{"compound": "wurtzite-derived MgGeN2", "method": "r²SCAN+rVV10", "hole mass (harmonic mean over directions) [m_e]": 0.602}
{"compound": "HfCl4", "space_group": "P2/c", "method": "rVV10", "remark": "doubtful", "hole mass (harmonic mean over directions) [m_e]": 1.520}
{"compound": "ScBi3O6", "space_group": "P-3m1", "method": "PBE", "hole mass (harmonic mean over directions) [m_e]": 1.621}
{"compound": "MgBaTe2O7", "space_group": "Ama2", "system": "+3% axial strain in the [100] direction", "method": "r²SCAN", "remark": "doubtful", "hole mass (harmonic mean over directions) [m_e]": 2.124}
{"compound": "ZrTiSr2O6", "space_group": "P4/mmm", "method": "PBEsol", "remark": "doubtful", "hole mass (harmonic mean over directions) [m_e]": 1.261}
{"compound": "PbSc2MgO6", "space_group": "P-6m2", "method": "LDA", "remark": "doubtful", "hole mass (harmonic mean over directions) [m_e]": 3.455}
{"compound": "Al5NP2As2", "space_group": "R3m", "method": "r²SCAN", "hole mass (harmonic mean over directions) [m_e]": 0.335}
{"compound": "K6Si2O7", "space_group": "P21/c", "method": "r²SCAN", "remark": "doubtful", "hole mass (harmonic mean over directions) [m_e]": 7.705}
{"compound": "ordered AlP0.25As0.75", "space_group": "Cc", "method": "SCAN", "hole mass (harmonic mean over directions) [m_e]": 0.274}
{"compound": "GaAlP2", "space_group": "P3m1", "method": "r²SCAN+D3(BJ)", "hole mass (harmonic mean over directions) [m_e]": 0.333}
{"compound": "Cu2ScAlO4", "space_group": "P-3m1", "method": "WC", "remark": "doubtful", "hole mass (harmonic mean over directions) [m_e]": 1.476}
{"compound": "InS", "system": "two-dimensional structure, uniaxial strain of -1.2% parallel to the shortest primitive vector", "method": "PBE+D3(BJ)+SOC", "remark": "doubtful", "hole mass (harmonic mean over directions) [m_e]": 4.092}
{"compound": "InAlN2", "space_group": "P3m1", "system": "+1% biaxial strain in the (0001) plane", "method": "LAK", "hole mass (harmonic mean over directions) [m_e]": 0.550, "energy relative to the unstrained cell [meV/atom]": 2.524, "mean in-plane stress, positive in tension [GPa]": 3.039}
{"compound": "CrWO6", "space_group": "Cmm2", "system": "+3.6% shear, axes [010] and [001]", "method": "PBEsol", "remark": "doubtful", "hole mass (harmonic mean over directions) [m_e]": 1.787}
{"compound": "SnTi2Li4SiO10", "space_group": "P-4m2", "method": "r²SCAN", "hole mass (harmonic mean over directions) [m_e]": 1.614}
{"compound": "ordered In0.5Ga0.5N", "space_group": "Cm", "system": "-1.5% axial strain in the [001] direction", "method": "revPBE+D3(BJ)", "hole mass (harmonic mean over directions) [m_e]": 0.214}